Simulation summary

Q: What does DFT (r2SCAN) give for Pt3PdLaB (P6/mmm)?
A: The reflectance (450 nm) is 56 %, the reflectance (550 nm) is 57 %, the reflectance (633 nm) is 56 % and the reflectance (650 nm) is 56 %.

Task: estimate the DFT (r2SCAN) result for NbGaSr2O6 (Fm-3m).
Answer: bulk over shear modulus 1.76, longitudinal sound speed 7.34 km/s, transverse sound speed 4.17 km/s, mean sound speed 4.64 km/s, Debye temperature 598 K and minimum lattice thermal conductivity 1.6 W/(m K)

Task: estimate the r²SCAN+rVV10 result for the 119Sn Mössbauer spectrum of Sn2MnBaBr8 (P-1).
Answer: isomer shift against CaSnO3 or SnO2 (Sn) 3.83 mm/s, quadrupole splitting (Sn) 1.13 mm/s, field gradient Vzz (Sn) -13.5 ×10²¹ V/m² and field gradient's asymmetry (Sn) 0.25

Task: estimate the DFT (r2SCAN) result for ordered Ba0.5Sr0.5CeO3 (P21/m).
Answer: electrons per atom (filled shells, Ba 5p) 5.9, band centre from the valence band top (filled shells, Ba 5p) -10.47 eV, electrons per atom (filled shells, Ce 5d) 1.5, band centre from the valence band top (filled shells, Ce 5d) -2.15 eV, electrons per atom (filled shells, Ce 4f) 0.9 and band centre from the valence band top (filled shells, Ce 4f) -0.86 eV